Calculated properties

Task: estimate the DFT (PBEsol) result for RuNi2Si6 [Immm].
Answer: a-axis lattice constant 3.808 Å, lattice parameter b 5.527 Å and c-axis lattice parameter 11.58 Å

Q: What does DFT (PBEsol) give for an ultrathin sheet of 2H-TaS2 (number of layers: 4)?
A: The average DOS within approximately ±0.2 eV of the Fermi level is 0.743 states/eV per atom.

Task: estimate the r²SCAN+D3(BJ) result for CrSiTe3 [R-3].
Answer: volume per atom 28 Å3/atom

Q: What does DFT (PBEsol) give for a neutral La-site vacancy in Zn2Th3La [Fmm2] (24 atoms per supercell, pure elements as reference)?
A: The formation energy E_f is 2.5 eV.